1. W<sub>2</sub>As<sub>3</sub> (C2/m): r²SCAN interband ε<sub>2</sub> averaged over 800–2500 nm 26
2. LaCeHgO<sub>2</sub> (I4mm): r²SCAN volume 21.8 Å^3/atom
3. Sc<sub>3</sub>Ru<sub>2</sub>Zn (P-3m1): r²SCAN average net Bader charge per Sc atom 1.48 e, average net Bader charge per Ru atom -1.78 e, average net Bader charge per Zn atom -0.87 e
4. BaNiPtAl<sub>5</sub> (Imm2): r²SCAN modulus of rigidity (G) 54.1 GPa, tensile modulus 131 GPa, Poisson ratio (ν) 0.21, mass density 5.69 g/cm^3, bulk modulus −V(∂P/∂V) 72.3 GPa, universal anisotropy 0.35